Cl dopant at the O site of amorphous In-Zn-O with cation ratio In:Zn = 1:2, mean over sites by r²SCAN (remark: a learned potential made the glass; not checked against measurements; the sites that gave a value needn't be typical) -> reaction energy ΔE for V_O (charge +2) + ½Cl2 → filled site (charge +1) with EF at the conduction band minimum (negative if favourable) -2.12 eV
Cl dopant at the O site of amorphous Ga-Zn-O with cation ratio Ga:Zn = 2:1, mean over 3 sites with 3 Ga around the replaced O by HSE (remark: a learned potential made the glass; not checked against measurements) -> reaction energy ΔE for V_O (charge 0) + ½Cl2 → filled site (charge +1) with EF at the conduction band minimum (negative if favourable) -1.16 eV
Cl on O's site in amorphous In-Ga-Zn oxide (In:Ga:Zn = 5:1:3), mean over sites by DD-PBE0 (remark: a learned potential made the glass; not checked against measurements; the sites that gave a value needn't be typical) -> reaction energy ΔE for V_O (charge 0) + ½Cl2 → filled site (charge +1) with EF at the conduction band minimum (negative if favourable) -1.24 eV, reaction energy ΔE for V_O (charge +2) + ½Cl2 → filled site (charge +1) with EF at the conduction band minimum (negative if favourable) -1.40 eV
Cl on O's site in amorphous In-Ga-Zn oxide (In:Ga:Zn = 1:1:2), at an O site originally bonded to In at 2.04 Å, Zn at 2.07 Å, Zn at 2.10 Å, In at 2.17 Å by DD-PBE0 (remark: a learned potential made the glass; not checked against measurements; one site in one model; includes a lasting rearrangement of the glass) -> reaction energy ΔE for V_O (charge 0) + ½Cl2 → filled site (charge +1) with EF at the conduction band minimum (negative if favourable) -1.91 eV
N_O in amorphous In-Ga-Zn-O (In:Ga:Zn = 1:4:1), at an O site originally bonded to Ga at 1.85 Å, Ga at 1.91 Å, Ga at 2.01 Å by HISS (remark: a learned potential made the glass; not checked against measurements, and a related check on crystals missed; one site in one model; includes a lasting rearrangement of the glass) -> reaction energy ΔE for V_O (charge 0) + ½N2 → filled site (charge -1) with EF at the conduction band minimum (negative if favourable) -1.17 eV, reaction energy ΔE for V_O (charge +2) + ½N2 → filled site (charge -1) with EF at the conduction band minimum (negative if favourable) -1.67 eV
amorphous InGaZnO4 (quenching rate = 3 K/ps) with one O atom replaced by F, at an O site originally bonded to Ga at 1.89 Å, Ga at 1.89 Å, Ga at 1.92 Å by r²SCAN (remark: a learned potential made the glass; not checked against measurements; one site in one model; includes a lasting rearrangement of the glass) -> reaction energy ΔE for V_O (charge +2) + ½F2 → filled site (charge +1) with EF at the conduction band minimum (negative if favourable) -3.44 eV
chlorine incorporated in place of oxygen in the amorphous Ga2O3 network, at an O site originally bonded to Ga at 1.79 Å, Ga at 1.86 Å, Ga at 1.98 Å by DD-PBE0 (remark: a learned potential made the glass; not checked against measurements; one site in one model) -> reaction energy ΔE for V_O (charge 0) + ½Cl2 → filled site (charge +1) with EF at the conduction band minimum (negative if favourable) 0.27 eV